Simulation summary

Compound  Symmetry  Case  Functional  Remark  Result
unsupported monolayer h-BN  -  one impact of a neutral 50 eV Ar atom, incident at 30° from the normal, on a line that passes 1.01 Å from N at the top and 0.24 Å from B at the top, slab at 0 K  r²SCAN+rVV10 on r²SCAN geometries  not checked against measurements; one trajectory, not a mean  lasting energy change (of the relaxed slab and whatever left it, at rest, over the untouched slab and the free projectile) 16.43 eV
α-cristobalite SiO2(101) with 4.9 single silanols per nm²  -  reaction O-H* + SiH3(NsBu2) → O-SiH2(NsBu2)* + H2 (first ligand exchange; NsBu2 = di-sec-butylamido), 1.63 nm² cell  HSE06-D3(BJ)//r²SCAN+rVV10 with a ωB97M-V cluster correction  not checked against measurements  adsorption energy before reaction (negative if bound) -0.79 eV; reaction energy (from the separated reactants to the separated products) -1.53 eV; reaction energy (from the separated reactants to the adsorbed products, before desorption) -1.62 eV; desorption energy of the gaseous product 0.09 eV
ruthenium (10-10) surface, bare before adsorption, with 4.4 × 10¹⁴ F atoms/cm² adsorbed  -  reaction 1/2 F2(g) → F(surface), simulation cell with a 0.92 nm² cross-section parallel to the surface  rev-vdW-DF2//r²SCAN+rVV10  r2SCAN+rVV10 missed its lab check; its electronic state is in doubt; r2SCAN+rVV10's magnetism here may be an artefact  mean reaction energy (from zero up to this coverage) -3.36 eV; mean reaction energy (from 2.2 per nm² up to this coverage) -3.35 eV
rutile stannic oxide  P42/mnm  Pd_Sn defect, charge -1, spin 1/2, about C2h symmetry, nucleus: Sn with 6 O at 1.99 to 2.08 Å, 3.72 Å from the atom with the most spin, mean of 2 alike  DD-PBE0 on HSE06 geometries  rough, as it's sensitive to the k-mesh; the isotropic part lacks core polarization  isotropic ¹¹⁹Sn hyperfine coupling a -56.0 MHz; axial ¹¹⁹Sn hyperfine coupling b (A∥ = a + 2b) -5.41 MHz
O-site Cl in amorphous In-Zn mixed oxide ([In]:[Zn] = 1:5)  -  on a fourfold-coordinated O site with Zn neighbors at 1.94, 1.94, 2.03 and 2.14 Å in the defect-free host  hybrid DFT (HSE06)  a learned potential made the glass; not checked against measurements; one site in one model; includes a lasting rearrangement of the glass  Fermi level, counted upwards from the conduction band minimum, at which the ion takes two electrons and parts into a neutral O vacancy and a distant ion (charge +1) 1.22 eV
rutile titania  -  Cu_Ti defect, spin-polarized, total moment 1 μB at charge state -2 and 0 μB at charge state -3  DFT (r2SCAN)  depends on the cell's size; the host also self-traps holes; such energies were too low in their lab check  vertical emission energy if radiative (hole capture at charge -3) 1.12 eV
elemental silver  Fm-3m  Cr solute substituting for Ag at the edge dislocation with Burgers vector 1/2⟨110⟩, b = 1/2⟨110⟩, line direction ⟨112⟩, slip plane (111), defect spacing of 9.9 Å along the line  DFT-PBEsol  the same calculation in r2SCAN missed its lab check; only the best place tried, as it's hardly bound or is repelled  binding energy to the dislocation (positive if they attract) 0.00 eV
reaction cyclo[CCCHCHCHCH]* → CCHCHCHCHC* on Si/Ti-terminated C54-TiSi2(131) (axes a < b < c)  -  -  harmonic transition-state theory on RPBE//rev-vdW-DF2  a much lower path may exist  log10 of the forward rate constant in s⁻¹ (200 °C) -0.1; log10 of the forward rate constant in s⁻¹ (300 °C) 2.4; log10 of the forward rate constant in s⁻¹ (400 °C) 4.2; log10 of the backward rate constant in s⁻¹ (300 °C) 7.1
gaseous Cu(thd)2  -  name: bis(2,2,6,6-tetramethyl-3,5-heptanedionato)copper  binary-encounter-Bethe (BEB) theory on Hartree-Fock orbitals with an ωB97M-V threshold  not checked against measurements  total electron-impact ionization cross section at 70 eV 58.7 Å²; total electron-impact ionization cross section at 100 eV 58.4 Å²; total electron-impact ionization cross section at 200 eV 47.9 Å²; total electron-impact ionization cross section at 500 eV 29.0 Å²; total electron-impact ionization cross section at 1000 eV 17.8 Å²
insertion reaction TiI4 + SiHCl → Ti(SiHClI)I3 in the gas phase  -  -  ωB97X-D3(BJ)  -  reaction entropy at 298 K and 1 bar -151.0 J/(mol K); zero-point contribution to the reaction enthalpy 9.7 kJ/mol
SH/H-terminated Ge(100)-(2×1), one SH and one H per dimer, with the SH groups all on one side of the row  -  etch step (*Ge)2(*GeH)Ge(SH) + HF(g) + HF(g) → (*Ge)2(*GeH)GeF + HF(g) + H2S(g) (HF replacing SH, with a second HF as the proton's relay), starting bond lengths at the Ge site: S 2.26, Ge 2.45, Ge 2.46, Ge 2.50 Å, 1.28 nm² cell  rev-vdW-DF2//r²SCAN+rVV10  r2SCAN+rVV10 missed its lab check on barriers  activation barrier (from the adsorbed state) 0.77 eV; overall barrier (largest rise from any state to a later one, desorption included) 1.05 eV
bare InP(110)  -  S atom (in F3S, which has no bond to the surface; bonded to 3 F) of reacted SF6 (split into F3S (with no bond to the surface), 2 × F (on In) and F (on P)), coverage 0.68 per nm²  r²SCAN ΔSCF on r²SCAN+rVV10 geometries  not checked against measurements; other products may be lower; less sure, as electrons probably drifted into a level that the hole pulls down; a charge-transfer final state, so the main line may lie higher  core-level S 2p3/2 binding-energy shift (relative to S bonded to 6 F in gaseous SF6) -5.52 eV; final-state (screening) part of the S 2p3/2 shift (relative to S bonded to 6 F in gaseous SF6) -2.73 eV